{"formula": "trigonal NiAuIn2", "sg": "P-3m1, trigonal", "case": "(10-10) face", "xc": "RPBE", "remark": "relaxed again to a volume 9% larger than its try's", "ΔE_CO* (RPBE) [eV]": -0.84, "ΔE_COOH* (RPBE) [eV]": -0.17, "RPBE adsorption energy difference (CO minus COOH) [eV]": -0.68}